Simulation summary

HSE06 run on β-cobalt(II) pyrophosphate, (110) surface plane, 15.0 Å film finished: E_surf = 0.35 J m⁻²
HSE06 run on ZrTi2Nb6 (C2/m), (010) surface, 4.6 Å film (remark: doubtful: it includes the strain energy of another functional's geometry) finished: E_surf = 2.00 J m⁻²
r2SCAN run on TiVO4 (C2221), (110) surface plane, 9.2 Å film finished: E_surf = 0.82 J m⁻²
LDA run on PbGe2F6 (C2/m), (010) surface plane, 10.4 Å film (remark: doubtful: it includes the strain energy of another functional's geometry) finished: E_surf = 0.10 J m⁻²
LDA run on Mo3CrC4 (Imm2), (100) surface plane, 7.1 Å film (remark: doubtful: it includes the strain energy of another functional's geometry) finished: E_surf = 3.74 J m⁻²
rSCAN run on CaBiS2Br (C2/m), (100) surface plane, 13.2 Å film (remark: doubtful: it includes the strain energy of another functional's geometry) finished: E_surf = 0.35 J m⁻²
optPBE-vdW run on Sr3Au2Sn2 (C2/m), (001) surface plane, 7.6 Å film (remark: doubtful: it includes the strain energy of another functional's geometry) finished: E_surf = 0.73 J m⁻²
PBEsol run on Fe4CoAl (P4/mmm), (101) surface plane, 10.7 Å film finished: E_surf = 2.66 J m⁻²